{"compound": "ordered Si0.5Ge0.5(10-10)", "space_group": "P63mc, No. 186", "system": "H-terminated 13.6 Å slab", "method": "PBE", "E_vac − E_CBM [eV]": 3.72}
{"compound": "Li2ScInO4(100)", "space_group": "I-4m2, No. 119", "system": "6.4 Å thick film", "method": "HSE06", "calculated E_gap [eV]": 3.91}
{"compound": "In3GaSe4", "space_group": "Pm", "system": "sheet, 1 layer", "method": "PBE0@PBE", "calculated lowest direct bandgap [eV]": 3.079}
{"compound": "MoSi3C4", "space_group": "P3m1, No. 156", "method": "LDA", "remark": "doubtful: the average over energy may be far from the value at the Fermi level itself, and can even change the other way", "electronic DOS in a window of about ±0.4 eV centered on the Fermi energy [states/eV per atom]": 0.237}
{"compound": "In3PAsSb", "space_group": "Pm, No. 6", "system": "neutral P-on-In antisite (site 1 of 6), relative to the pure elements, supercell of 24 atoms", "method": "LDA", "remark": "doubtful: it includes the strain energy of another functional's geometry", "defect formation energy [eV]": 1.86}
{"compound": "CuGaSSe", "space_group": "I212121, No. 24", "system": "neutral vacancy on the S sublattice, relative to the pure elements, supercell of 32 atoms", "method": "PBE", "defect formation energy [eV]": 2.43}
{"compound": "Nb (columbium)", "space_group": "Im-3m, No. 229", "system": "(111) face, 7.5 Å thick film", "method": "PBE", "electronic DOS in a window of about ±0.2 eV centered on the Fermi energy [states/eV per atom]": 1.060}
{"compound": "ordered W0.75Mo0.25O3", "space_group": "P4, No. 75", "method": "PBE", "calculated largest energy gap near the Fermi level [eV]": 0.730, "calculated highest occupied to lowest unoccupied eigenvalue gap [eV]": 0.730}
{"compound": "LaNi2P2", "space_group": "I4/mmm", "system": "(100) surface, 4.0 Å film", "method": "r2SCAN", "electronic DOS in a window of about ±0.2 eV centered on the Fermi energy [states/eV per atom]": 0.550}
{"compound": "anhydrite (CaSO4)", "space_group": "Cmcm", "system": "Y substituting for Ca, 1 in 8", "method": "r2SCAN", "remark": "doubtful", "largest local spin magnetic moment μ_spin [μ_B]": 0.381}
{"compound": "ordered Zn0.5Cd0.5Te(110)", "space_group": "I-42d, No. 122", "system": "4.5 Å thick film", "method": "PBE0@PBE", "E_vac − E_CBM [eV]": 2.62}
{"compound": "YLuCl6", "space_group": "C2", "system": "sheet, 3 layers", "method": "r²SCAN+D3(BJ)-ATM", "calculated E_gap [eV]": 5.33}
{"compound": "Co2PtAl", "space_group": "Pmmm, No. 47", "method": "EAM (force field)", "volume [Å3/atom]": 13.2}
{"compound": "GaTa4Se8", "space_group": "F-43m, No. 216", "system": "Ta-site Nb, 25% Nb-doped", "method": "PBE", "remark": "doubtful", "electronic DOS in a window of about ±0.4 eV centered on the Fermi energy [states/eV per atom]": 0.404}
{"compound": "HfMoN2", "space_group": "P-6m2, No. 187", "method": "LDA", "electronic DOS in a window of about ±0.4 eV centered on the Fermi energy [states/eV per atom]": 0.571}
{"compound": "Ga3NPAs", "space_group": "P3m1, No. 156", "method": "PBEsol", "unit-cell parameter a [Å]": 3.688, "lattice parameter c [Å]": 9.118}
{"compound": "ordered Sb2S1.5Te1.5", "system": "neutral vacancy on the S sublattice (3-fold site) in a sheet, relative to the pure elements, supercell of 20 atoms", "method": "r²SCAN+D3(BJ)", "remark": "doubtful: it includes the strain energy of another functional's geometry", "defect formation energy [eV]": 1.31}
{"compound": "TiHfCN", "space_group": "P4/mmm, No. 123", "method": "PBE", "electronic DOS in a window of about ±0.4 eV centered on the Fermi energy [states/eV per atom]": 0.284}
{"compound": "LaY", "space_group": "P-6m2, No. 187", "method": "PBEsol", "formation enthalpy [eV atom⁻¹]": 0.05}
{"compound": "WMo3", "space_group": "R-3m", "system": "(0001) surface, 4.5 Å film", "method": "PBEsol", "nearest-neighbor distance averaged over all atoms [Å]": 2.461, "slab thickness d between the centres of the outermost atoms [Å]": 3.128, "shortest nearest-neighbor distance [Å]": 2.399}
{"compound": "Cd6S5Se", "space_group": "P3m1, No. 156", "system": "S-site As (site 5 of 5), 20% As-doped", "method": "PBEsol", "unit-cell parameter a [Å]": 4.129, "lattice parameter c [Å]": 20.95, "mean distance between the dopant and its 4 nearest neighbours [Å]": 2.643, "change in cell volume per atom [%]": 1.577}
{"compound": "Ca2Zn2S3Se", "space_group": "P3m1", "system": "(11-20) surface, 6.3 Å film", "method": "LDA", "valence band maximum below the vacuum level [eV]": 5.39}
{"compound": "HfTi2V2N5", "space_group": "Immm, No. 71", "method": "PBEsol", "unit-cell parameter a [Å]": 2.985, "lattice parameter b [Å]": 4.232, "lattice parameter c [Å]": 14.97, "ρ_calc [g cm⁻³]": 7.838, "nearest-neighbor distance averaged over all atoms [Å]": 2.073, "shortest nearest-neighbor distance [Å]": 2.045}
{"compound": "Nb6AsP5", "space_group": "Imm2, No. 44", "method": "PBEsol", "electronic DOS in a window of about ±0.4 eV centered on the Fermi energy [states/eV per atom]": 0.264}
{"compound": "SnSi2C3", "space_group": "P3m1", "method": "PBE", "unit-cell parameter a [Å]": 3.264, "lattice parameter c [Å]": 8.051}
{"compound": "ordered Hf0.5Ti0.5NCl", "space_group": "Pmm2, No. 25", "method": "GLLB-SC", "remark": "doubtful", "direction-averaged hole mass mh (harmonic mean) [m₀]": 0.539}
{"compound": "MgCdI4", "space_group": "C2/m", "method": "rVV10", "effective mass of electrons [m₀]": 0.47}
{"compound": "ordered RuGe0.5Si0.5", "system": "(100)-cut slab, thickness ~10 Å, Sn replacing the outermost Ge atoms", "method": "HSEsol", "calculated E_gap [eV]": 0.00}
{"compound": "ZnNiCr4Se8", "space_group": "F-43m, No. 216", "method": "RPBE", "remark": "doubtful", "electronic DOS in a window of about ±0.4 eV centered on the Fermi energy [states/eV per atom]": 0.394, "spin polarization near the Fermi level [%]": 77.13, "largest local spin magnetic moment μ_spin [μ_B]": 2.787}
{"compound": "tetragonal WSi2", "space_group": "I4/mmm", "system": "(001) surface, 15.7 Å film", "method": "SCAN", "electronic DOS in a window of about ±0.2 eV centered on the Fermi energy [states/eV per atom]": 0.230}
{"compound": "Si9C(100)", "space_group": "Imm2, No. 44", "system": "3.7 Å thick film", "method": "PBEsol", "valence band maximum below the vacuum level [eV]": 5.20}
{"compound": "Ti3CN2", "space_group": "C2/m, No. 12", "method": "PET-MAD-S 1.6 (machine-learned potential)", "remark": "without LO-TO splitting", "highest-frequency Γ mode without LO–TO splitting [1/cm]": 623}